DFT results

With transition-state theory on r2SCAN+rVV10, we obtain for the reaction O-H* + Ru(tmm)(CO)3 → O-Ru(CO)3(tmm·H)* (Ru(tmm)(CO)3 = tricarbonyl(trimethylenemethane)ruthenium) at a full inhibitor layer of methanesulfonic acid (bound by MeSO3H + OH* → CH3SO3* + H2O; 0.7 per nm²) on methylated amorphous SiO2 as a model for SiOCH, with 2.8 Si–CH3 nm⁻² and 1.4 OH nm⁻² (1.45 nm² cell, gas at 10 Pa) (remark: not checked against measurements; one patch of a glass that a learned potential made; the product can fall back, so it assumes a further step that takes 1 s; the slab may have a lower form; with estimated vibrations) a log10 of the site-normalized net reaction rate in s⁻¹ at 150 °C, with competing channels neglected of -26.3, a log10 of the site-normalized net reaction rate in s⁻¹ at 250 °C, with competing channels neglected of -23.9 and a log10 of the site-normalized net reaction rate in s⁻¹ at 350 °C, with competing channels neglected of -22.3.